DFT results

When an aluminum vacancy in alpha-Al2O3 (R-3c) (charge +3, spin 2, about C1 symmetry, nucleus: Al with 6 O at 1.82 to 1.94 Å, 1.9 Å from the atom with the most spin) is calculated with DD-PBE0 on HSE06 geometries (remark: a lower, rearranged state exists; the state is in doubt; the ground state is unsure), the e²qQ/h of ²⁷Al is -3.27 MHz and the site spin magnetisation (Voronoi-cell integration) is -0.010 electrons.